{"compound": "abstraction reaction ScBr3 + CH3 → ScBr2 + CH3Br in the gas phase", "method": "ωB97M-V//ωB97X-D3(BJ)", "remark": "this method missed its lab check on transition metals' reaction enthalpies", "enthalpy of reaction at 298 K [kJ mol⁻¹]": 113.4, "ΔGr at 1 bar and 100 °C [kJ mol⁻¹]": 113.0, "ΔGr at 1 bar and 200 °C [kJ mol⁻¹]": 113.0, "ΔGr at 1 bar and 300 °C [kJ mol⁻¹]": 113.2, "ΔGr at 1 bar and 400 °C [kJ mol⁻¹]": 113.5}
{"compound": "oxidative addition reaction Pt(CH3)2 + GeH4 → PtH(GeH3)(CH3)2 in the gas phase", "method": "PW6B95-D3(BJ)//ωB97X-D3(BJ)", "remark": "the same calculation in ωB97M-V missed its lab check on transition metals' reaction enthalpies; a species has a lower, rearranged form; the bond is only partly broken in the product", "enthalpy of reaction at 298 K [kJ mol⁻¹]": -72.0}
{"compound": "ligand swap between CpMo(CO)2(C3H5) and BCl3 in the gas phase, forming CpMo(CO)2Cl + BCl2CH2CHCH2", "method": "PBE0-D3(BJ)//ωB97X-D3(BJ)", "remark": "not checked against measurements", "enthalpy of reaction at 298 K [kJ mol⁻¹]": 86.3}
{"compound": "gas-phase reaction Ta(CH3)3ClI + HI → Ta(CH3)3I2 + HCl", "method": "r2SCAN-D4//ωB97X-D3(BJ)", "remark": "the same calculation in ωB97M-V missed its lab check on transition metals' reaction enthalpies", "enthalpy of reaction at 298 K [kJ mol⁻¹]": 25.2}
{"compound": "gas-phase ligand exchange Ti(CH3)2Cp2 + AlH3 → TiH(CH3)2Cp + AlH2Cp", "method": "ωB97M-V//ωB97X-D3(BJ)", "remark": "not checked against measurements", "enthalpy of reaction at 298 K [kJ mol⁻¹]": 84.2, "ΔGr at 1 bar and 100 °C [kJ mol⁻¹]": 55.9, "ΔGr at 1 bar and 200 °C [kJ mol⁻¹]": 48.6, "ΔGr at 1 bar and 300 °C [kJ mol⁻¹]": 41.3, "ΔGr at 1 bar and 400 °C [kJ mol⁻¹]": 34.0}
{"compound": "gas-phase oxidative addition Rh(EtCp) + Cl2 → Rh(EtCp)Cl2", "method": "PW6B95-D3(BJ)//ωB97X-D3(BJ)", "remark": "the same calculation in ωB97M-V missed its lab check on transition metals' reaction enthalpies", "enthalpy of reaction at 298 K [kJ mol⁻¹]": -446.0}
{"compound": "gas-phase reaction BHBr2 + H2 → BH2Br + HBr", "method": "r2SCAN-D4//ωB97X-D3(BJ)", "enthalpy of reaction at 298 K [kJ mol⁻¹]": 73.0}
{"compound": "gas-phase ligand exchange Ru(CH3)Cp(CO)2 + SiH3N(CH3)2 → Ru(N(CH3)2)Cp(CO)2 + SiH3CH3", "method": "ωB97M-V//ωB97X-D3(BJ)", "remark": "not checked against measurements", "enthalpy of reaction at 298 K [kJ mol⁻¹]": 64.5, "ΔGr at 1 bar and 100 °C [kJ mol⁻¹]": 73.2, "ΔGr at 1 bar and 200 °C [kJ mol⁻¹]": 75.7, "ΔGr at 1 bar and 300 °C [kJ mol⁻¹]": 78.2, "ΔGr at 1 bar and 400 °C [kJ mol⁻¹]": 80.7}
{"compound": "the gas-phase protolysis MoH2Cp2 + (CH3)3CNH2 → MoH((CH3)3CNH)Cp2 + H2", "method": "PBE0-D3(BJ)//ωB97X-D3(BJ)", "remark": "the same calculation in ωB97M-V missed its lab check on transition metals' reaction enthalpies", "enthalpy of reaction at 298 K [kJ mol⁻¹]": 75.2}
{"compound": "the gas-phase protolysis TaCl3I2 + HI → TaCl2I3 + HCl", "method": "CCSD(T)//ωB97X-D3(BJ)", "remark": "the same calculation in ωB97M-V missed its lab check on transition metals' reaction enthalpies", "enthalpy of reaction at 298 K [kJ mol⁻¹]": 5.8}
{"compound": "gas-phase addition Mo((CH3)3CN)2(N(CH3)2)2 + N2H4 → Mo((CH3)3CNH)((CH3)3CN)(N(CH3)2)2(NH2NH)", "method": "PW6B95-D3(BJ)//ωB97X-D3(BJ)", "remark": "not checked against measurements", "enthalpy of reaction at 298 K [kJ mol⁻¹]": 17.1}
{"compound": "gas-phase abstraction Pt(MeCp)(CH3)3 + F → Pt(cyclo[C(CH2)CHCHCHCH])(CH3)3 + HF", "method": "PW6B95-D3(BJ)//ωB97X-D3(BJ)", "remark": "the same calculation in ωB97M-V missed its lab check on transition metals' reaction enthalpies", "enthalpy of reaction at 298 K [kJ mol⁻¹]": -181.3}
{"compound": "gas-phase reaction Pt(NH2)Cl(CO)2 + NH3 → Pt(NH2)2(CO)2 + HCl", "method": "PW6B95-D3(BJ)//ωB97X-D3(BJ)", "remark": "the same calculation in ωB97M-V missed its lab check on transition metals' reaction enthalpies", "enthalpy of reaction at 298 K [kJ mol⁻¹]": 93.9}
{"compound": "bimolecular gas-phase addition step BCl3 + VOCl3 → V(BCl2O)Cl4", "method": "PW6B95-D3(BJ)//ωB97X-D3(BJ)", "remark": "not checked against measurements", "enthalpy of reaction at 298 K [kJ mol⁻¹]": 28.3}
{"compound": "vapor-phase conversion of TaF5 and Ga(CH3)3 into Ta(CH3)F4 and Ga(CH3)2F by exchange of ligands", "method": "PBE0-D3(BJ)//ωB97X-D3(BJ)", "remark": "not checked against measurements", "enthalpy of reaction at 298 K [kJ mol⁻¹]": 33.3}
{"compound": "gas-phase reaction Mo(N(CH3)2)4 + SiH(NH2)3 → MoH(N(CH3)2)3 + Si(NH2)3(N(CH3)2)", "system": "second reactant: a molecular model of a hydride on nitride; surface modeled: silicon nitride", "method": "PBE0-D3(BJ)//ωB97X-D3(BJ)", "remark": "not checked against measurements", "enthalpy of reaction at 298 K [kJ mol⁻¹]": 6.6}
{"compound": "oxidative addition reaction RhCl3 + HF → RhHCl3F in the gas phase", "method": "PBE0-D3(BJ)//ωB97X-D3(BJ)", "remark": "the same calculation in ωB97M-V missed its lab check on transition metals' reaction enthalpies; a ground state's spin is unsure; a species has a lower, rearranged form", "enthalpy of reaction at 298 K [kJ mol⁻¹]": 123.0}
{"compound": "AlH(CH2)(CH3) + HBr abstraction channel of the gas-phase Br + AlH(CH3)2 reaction", "method": "r2SCAN-D4//ωB97X-D3(BJ)", "enthalpy of reaction at 298 K [kJ mol⁻¹]": 28.9}
{"compound": "vapor-phase conversion of IrF6 and In(CH3)3 into Ir(CH3)F5 and In(CH3)2F by exchange of ligands", "method": "ωB97M-V//ωB97X-D3(BJ)", "remark": "not checked against measurements; strong spin-orbit coupling is left out", "enthalpy of reaction at 298 K [kJ mol⁻¹]": -123.8, "ΔGr at 1 bar and 100 °C [kJ mol⁻¹]": -132.3, "ΔGr at 1 bar and 200 °C [kJ mol⁻¹]": -134.3, "ΔGr at 1 bar and 300 °C [kJ mol⁻¹]": -136.3, "ΔGr at 1 bar and 400 °C [kJ mol⁻¹]": -138.1}
{"compound": "vapor-phase conversion of WH(O)2Cl and SiH4 into WH2(O)2 and SiH3Cl by exchange of ligands", "method": "ωB97M-V//ωB97X-D3(BJ)", "remark": "not checked against measurements", "enthalpy of reaction at 298 K [kJ mol⁻¹]": 62.2, "ΔGr at 1 bar and 100 °C [kJ mol⁻¹]": 59.6, "ΔGr at 1 bar and 200 °C [kJ mol⁻¹]": 59.0, "ΔGr at 1 bar and 300 °C [kJ mol⁻¹]": 58.3, "ΔGr at 1 bar and 400 °C [kJ mol⁻¹]": 57.7}
{"compound": "insertion reaction RuCl4 + SiCl2 → Ru(SiCl3)Cl3 in the gas phase", "method": "PBE0-D3(BJ)//ωB97X-D3(BJ)", "remark": "the same calculation in ωB97M-V missed its lab check on transition metals' reaction enthalpies; a ground state's spin is unsure", "enthalpy of reaction at 298 K [kJ mol⁻¹]": -289.9}
{"compound": "the gas-phase ligand exchange WH2F4 + SiH4 → WH3F3 + SiH3F", "method": "PW6B95-D3(BJ)//ωB97X-D3(BJ)", "remark": "not checked against measurements", "enthalpy of reaction at 298 K [kJ mol⁻¹]": -34.6}
{"compound": "vapor-phase conversion of Si(OCH3)4 and AlCl3 into SiCl(OCH3)3 and Al(CH3O)Cl2 by exchange of ligands", "method": "ωB97M-V//ωB97X-D3(BJ)", "remark": "not checked against measurements", "enthalpy of reaction at 298 K [kJ mol⁻¹]": 25.3, "ΔGr at 1 bar and 100 °C [kJ mol⁻¹]": 18.6, "ΔGr at 1 bar and 200 °C [kJ mol⁻¹]": 16.6, "ΔGr at 1 bar and 300 °C [kJ mol⁻¹]": 14.5, "ΔGr at 1 bar and 400 °C [kJ mol⁻¹]": 12.4}
{"compound": "the gas-phase oxidative addition Co(CH2CHCH2)(CO)2 + NH3 → CoH(CH2CHCH2)(NH2)(CO)2", "method": "PBE0-D3(BJ)//ωB97X-D3(BJ)", "remark": "the same calculation in ωB97M-V missed its lab check on transition metals' reaction enthalpies; a species has a lower, rearranged form; the path may end in a higher isomer of the product", "enthalpy of reaction at 298 K [kJ mol⁻¹]": 104.8}